compound; space group; case; theory; remark; surface energy [J/m²]
(100)-oriented La2 Pb1 S4 surface; I-42d; another termination; r2SCAN meta-GGA; may be polar; 0.73
(0001)-oriented Fr1 Lu1 O2 surface; R-3m; -; r2SCAN+rVV10; may be polar; 1.86